DFT results

Calculations on the band of the rock of CH3 bonded to N (mixed with the antisymmetric deformation of CH3 bonded to N; Si-N stretch of N bonded to two C and Si; the highest in wavenumber of 4 such; one mode per cell) at the reacting site after the step O-SiMe3* + SiH(NMe2)3 → O-SiH(NMe2)2* + SiMe3(NMe2) (earlier: SiMe3(NMe2) binds at O-H and loses NMe2 as HNMe2) on α-cristobalite SiO2(101) with 4.9 single silanols per nm² (1.6 nm² cell) with GGA-PBEsol (remark: not checked against measurements; the product may have lower forms) yield an infrared intensity per cell for polarization perpendicular to the surface of 14 km/mol.